DFT (PBEsol) predicts that GaAl2PAs2 (Cm) (-2.25% biaxial strain in the (001) plane) has a m_h* (harmonic average over directions) of 0.229 m₀, a strain energy of 10.04 meV atom⁻¹ and an average in-plane stress (tensile positive) of -3.247 GPa.

r2SCAN meta-GGA gives ordered PbZr0.5Ti0.5O3 (Pmm2) (started as Pmm2) (remark: doubtful) a m_h* (harmonic average over directions) of 0.560 m₀.

DFT (PBE) gives Sr2ZrSnO6 (I4/m) (at 6 GPa) (remark: doubtful) a m_h* (harmonic average over directions) of 2.470 m₀.

DFT-LDA predicts that Al3As2Sb (Imm2) (remark: doubtful) has a m_h* (harmonic average over directions) of 0.198 m₀.